DFT results

| formula | symmetry | theory | remark | electron effective mass [m_e] |
|---|---|---|---|---|
| MgTiRhIn | No. 216 | LDA | - | 1.22 |
| Cd5MgS4Te2 | No. 25 | PBEsol | - | 0.11 |
| Na2LiRhH6 | No. 164 | TPSS | - | 0.60 |
| Al5BiAs2Se3 | No. 25 | r2SCAN | - | 0.36 |
| AgCuScAlS4 | No. 82 | PBEsol | - | 1.41 |
| ZnHfSiO5 | No. 15 | optB86b-vdW+U | - | 0.49 |
| Mg2SnS3O | No. 8 | HSE06 | - | 0.28 |
| Cu2TlBSe4 | No. 82 | r2SCAN | doubtful: the gap is so narrow that the bands may be inverted | 0.05 |
| Ca3Sn2O7 | No. 65 | AM05 | - | 0.29 |
| TlNaS | No. 129 | vdW-DF3-opt2 | - | 0.26 |
| BSbO4 | No. 216 | MS0 | - | 0.50 |
| SrCaMgN6C6O6 | No. 146 | r2SCAN+D3(BJ)-ATM | doubtful | 2.08 |
| CsLiSnBr6 | No. 149 | rev-vdW-DF2 | - | 0.75 |
| Ag2AlBTeSe3 | No. 1 | LDA | - | 0.14 |
| K2MoOBr5 | No. 107 | PBEsol | doubtful | 1.24 |
| Pb2SSe | No. 115 | PBEsol | doubtful | 0.49 |
| CsGeTeS2 | No. 1 | PBEsol | doubtful: two programs disagree under PBEsol | 0.60 |
| W4S6TeSe | Cm | rVV10 | doubtful | 0.57 |
| MgCd4S2Te3 | No. 160 | EV93 | - | 0.16 |
| Al4NP3 | Cm | PBEsol | doubtful | 0.39 |
| NaKSeS | No. 156 | rMS-RPBEl | - | 0.32 |
| LiInSn2O6 | R3 | PBEsol | - | 0.25 |
| Lu3O4Br | No. 123 | r2SCAN+D4 | - | 0.37 |
| NaTl4Br3I2 | No. 12 | rev-vdW-DF2 | - | 0.51 |